Calculated properties

Sr3Ga2SnGe (Imm2) | LDA | electronic density of states near the Fermi level (within about 0.2 eV) 0.311 states/eV per atom
monoclinic ordered Ga0.4Al0.6As (Cm) | SevenNet-0 (machine-learned potential) | VRH shear modulus G 30.90 GPa | E_Hill 79.80 GPa | Poisson's ratio (Voigt–Reuss–Hill average) 0.291 | empirical-model Hv 4.666 GPa | vL (polycrystal) 5.009 km s⁻¹ | polycrystalline transverse sound velocity 2.718 km s⁻¹